Computed values

[r²SCAN+rVV10] initially bare Ag(111), after adsorbing 13.9 F per nm², 0.86 nm² cell (remark: a rebuilt layer, which a real surface needn't reach; from a provisional projection): ICOHP(F-Ag), mean for added F bonded to 4 Ag = -0.68 eV, ICOBI_avg (F–Ag) for added F with 4 F–Ag bonds = 0.10